DFT results

DFT (r2SCAN) gives Cs2KRbAu2P2 [Pm] an E_form of -0.57 eV per atom.